formula & symmetry & case & theory & d$_{min}$(Co–As), q = +2 [Å] & d$_{min}$(Co–Al), q = +1 [Å] & d$_{min}$(Co–As), q = 0 [Å] \\
\hline
InAl$_{3}$As$_{4}$ & P-43m & cobalt interstitial (Co$_\text{i}$), alloy with ordered site occupancies & r2SCAN & 2.44 & 2.54 & 2.35 \\